First-principles data

Calculations on an m-HfO₂ (1̄11) slab in vacuum (P21/c, 6 cation layers) (with 2 H2O taken up on each face, doped with 2 N for O and 1 O vacancy per 44 Å² cell, dopants in the outermost cation layer) with r2SCAN+rVV10 (remark: not checked against measurements) yield a mean number of cations bound to NH2 of 2, a mean bond length of NH2 of 2.30 Å, a mean Bader charge of NH2 of -0.63 e, a shortest distance from N to N of 3.63 Å, a shortest distance from N to O vacancy of 3.36 Å and a mean change in the bond vectors far from the dopants of 0.00 Å.

Calculations on Ni on S's site in free-standing monolayer 1T-HfS2 with dielectric-dependent range-separated hybrid r2SCAN (remark: the same atoms are lower as another defect; such values missed their lab check) yield a transition level above valence band (+2/+1) of 1.29 eV, a transition level below conduction band (+2/+1) of 1.77 eV, a transition level relative to the vacuum level (+2/+1) of -6.21 eV, a transition level above valence band (+1/0) of 1.64 eV, a transition level below conduction band (+1/0) of 1.42 eV and a transition level relative to the vacuum level (+1/0) of -5.86 eV.

With r2SCAN on HSE06 geometries, we obtain for Pt on Ga's site in wurtzite GaN (P63mc) (charge +1, spin 1, about Cs symmetry, nucleus: N with 3 Ga at 1.95 to 1.96 Å and 1 Pt at 2.11 Å, 2.11 Å from the atom with the most spin) (remark: the ground state is unsure; in a test radical the isotropic part was over 25% off the all-electron value) an isotropic ¹⁴N hyperfine coupling a of 23.0 MHz and an axial ¹⁴N hyperfine coupling b (A∥ = a + 2b) of 6.50 MHz.

Calculations on IrSi (Pnma) (MnP-type structure, axes b < a < c, in shear on (001) along [010], other stresses relaxed) with DFT-r2SCAN yield a lowest phonon frequency (over a small supercell's wavevectors without the translations, negative if imaginary, at 12.2% shear strain) of 1.81 THz.

Calculations on randomly placed Pd atoms on Ru sites in RuAl (Pm3̄m) (2.8 per 100 lattice sites, or 6% of the Ru sites) with LDA on PBEsol geometries yield a density of states at the Fermi level of 0.76 states/(eV atom).

With HSE06 on r2SCAN geometries, we obtain for a Ga atom (bonded to 4 O; 2.31 Å from the defect) at interstitial H (charge +1; as a hydroxyl; nearest metals Ga at 2.3 Å, In at 2.4 Å, Ga at 2.5 Å, In at 2.7 Å and Ga at 2.8 Å) in non-crystalline In-Ga oxide of metal composition In:Ga = 1:5 (remark: such values missed their lab check; a learned potential made the glass) a quadrupole coupling C_Q of ⁷¹Ga of 28.0 MHz.

With optB86b-vdW on r2SCAN geometries, we obtain for dissolved Be in TaN (P6̄m2) (rich limits set by the pure elements or spontaneous vacancies, ignoring other compounds) (remark: the same calculation in r2SCAN missed its lab check; this route is in doubt) an equilibrium activation energy of diffusion by Ta vacancies, from its most stable site (Ta-rich) of 5.66 eV and an equilibrium activation energy of diffusion by Ta vacancies, from its most stable site (N-rich) of 2.63 eV.

Calculations on Er at the Pb position in orthorhombic ZrPbO3 (Wyckoff letter h, multiplicity 4, 8-fold coordinated by O, mean bond length 2.73 Å) with DFT-r2SCAN yield a Bader charge of the Er atom (defect charge +1) of 2.23 e and a Bader charge of the Er atom (defect charge -1) of 2.21 e.